Calculated properties

Crystal  Case  Functional  Remark  Shortest W–W bond length [Å]  Largest bonded W–W distance [Å]  d(W–O_ads) [Å]  d(W–C_ads) [Å]  Bond length from surface W to adsorbate W [Å]
uncovered (110) face of tungsten  surface W atom (bonded to 10 W, and to O, C and W of the adsorbate; 0.2 Å above the adsorbate-free surface's top heavy atom) beside the adsorbed product of the step W(CO)6 → W(CO)5* + CO*, adsorbate coverage of 0.88 per nm²  r2SCAN+rVV10  the product may have lower forms  2.67  3.23  2.33  2.39  3.36